[r2SCAN+rVV10] ordered Mg0.75Zn0.25Se in I-42m: formation energy = -1.28 eV per atom
[GGA-PBEsol] TlSbTeO6 in P312: formation energy = -1.16 eV per atom
[r2SCAN+SOC] In1 Sb1 Sn2 in R3m (remark: doubtful: it includes the strain energy of another functional's geometry): formation energy = 0.12 eV per atom
[mBEEF] Al1 Be1 In1 Se4 in I-4: formation energy = -0.82 eV per atom
[r2SCAN meta-GGA] In2Ge2S7 in Fd-3m: formation energy = -0.24 eV per atom
[DFT-LDA] N6 Ta2 Ti1 V3 in P3m1: formation energy = -1.83 eV per atom
[PET-MAD-S 1.6 (machine-learned potential)] Cu1 Hf1 Ta1 in I4mm: formation energy = 0.01 eV per atom
[MACE-MPA-0 (machine-learned potential)] Cu1 Ge1 Zr2 in P4/mmm: formation energy = -0.41 eV per atom
[HSE06 hybrid DFT] Mg2 Zn6 Zr1 in P6/mmm: formation energy = -0.15 eV per atom
[TM] As7 Ga4 In3 in R3m (remark: doubtful: it includes the strain energy of another functional's geometry): formation energy = -0.22 eV per atom
[DFT-LDA] Ni2In-type MnCoGe: formation energy = -0.19 eV per atom
[PET-OMAD-S (machine-learned potential)] Ti4C2SnP in P-6m2: formation energy = -0.99 eV per atom